Calculated properties

compound & symmetry & system & method & remark & result \\
\hline
MgCl$_{2}$ & P4$_{2}$/mnm, tetragonal & neutral Mg-site vacancy (V$_{\mathrm{Mg}}$), (001)-oriented, in-plane biaxial strain of -1%, supercell size 24 atoms & PW91 & doubtful: the moment doesn't fit the electron count, so bands are partly filled on this k-mesh & net spin moment of the cell 1.708 μB; largest spin moment on one atom 0.223 μB \\
Zn2SSe & P3m1 & (11-20) surface, 9.9 Å film & DFT (LDA) & - & calculated band gap 2.2 eV \\
Al$_{5}$InP$_{3}$As$_{3}$ & Cm, monoclinic & - & DFT-PBE & - & calculated band gap 1.5 eV \\
Si$_{2}$GeO$_{6}$ & C222, orthorhombic & - & MACE-MPA-0 (machine-learned potential) & doubtful: the cell and its end members may not have kept one structure & energy of mixing from SiO2 and GeO2 in the P6222 structure 4.014 meV/atom \\